DFT results

The etch step (*N)2(*NH)SiH + HF(g) + HF(g) → (*N)2(*NH)SiF + HF(g) + H2(g) (HF replacing H, with a second HF as the proton's relay) on β-Si3N4(0001) with 6.0 Si-H and 6.0 NH per 100 Å² (1.50 nm² surface cell) was studied in r²SCAN+rVV10, where its Si-F distance at the transition state (a bond that the reaction forms) equals 2.04 Å, its F-H distance at the transition state (a bond that the reaction forms) equals 1.14 Å, its H-H distance at the transition state (a bond that the reaction forms) equals 0.86 Å, its transition-state F-H bond length, shorter of the two bonds broken equals 1.14 Å, its F-H distance at the TS (longer of the two bonds cleaved) equals 1.34 Å and its scissile Si–H bond length in the transition structure equals 1.67 Å.